Computed values

Compound; Space group; Case; Functional; Remark; Result; measured
Zn₂SnGeAs₄; I4̄; superlattice, 1/1 stacking; HSE06; doubtful: a label or description may not fit the structure that was computed; E_form -0.3 eV/atom; -
MoSi; Pnma; -; HSE06; -; E_form -0.3 eV/atom; -
LaNiCuSi2; P4/nmm; -; OFR2; doubtful: it includes the strain energy of another functional's geometry; E_form -0.7 eV/atom; -
AlB2-type NbB₂; P6/mmm; -; HSE06; -; "DOS within ~0.4 eV of EF 0.288 states/eV per atom; Voigt–Reuss–Hill shear modulus 222.3 GPa; Young's modulus (Voigt–Reuss–Hill average) 538.3 GPa; C11 638.6 GPa; C12 125.3 GPa; C13 197.5 GPa"; Young's modulus 630 GPa
PtAuIn₃; P2/c; superlattice, 2/2 stacking; PET-MAD-S 1.6 (machine-learned potential); -; incompressibility 70 GPa; -
K₂TaNbO₆; R3m; superlattice, 1/1 stacking; MS0; -; electron band mass 0.74 m_0; -
Pd4TeS; P-6m2; 1 + 1 superlattice; PET-MAD-S 1.6 (machine-learned potential); -; "Voigt–Reuss–Hill shear modulus 16.56 GPa; Young's modulus (Voigt–Reuss–Hill average) 47.68 GPa; largest normal-mode wavenumber at the simulation cell's Brillouin-zone center 210.8 cm^-1; Poisson's ratio from the Hill-averaged bulk and shear moduli 0.439; speed of sound (longitudinal, polycrystalline) 4.104 km/s; shear sound speed (polycrystalline) 1.350 km/s"; -
CV₂; P3̄m1; -; v2-sregTM; doubtful: the average over energy may be far from the value at the Fermi level itself, and can even change the other way; DOS within ~0.4 eV of EF 0.576 states/eV per atom; -
Co₄Rh; I4/m; -; PBEsol; -; magnetization M 1.5 Bohr magnetons per atom; -
AgAu; P4/nmm; 2 + 2 superlattice; MACE-MPA-0 (machine-learned potential); -; average volume per atom 18 Å^3/atom; -
Zr₂PtCo₃Ge₄; P4̄m2; -; MACE-MPA-0 (machine-learned potential); -; average volume per atom 15 Å^3/atom; -
LiPdCu₆; P4/mmm; superlattice, 1/1 stacking; r²SCAN+SOC; -; average volume per atom 12 Å^3/atom; -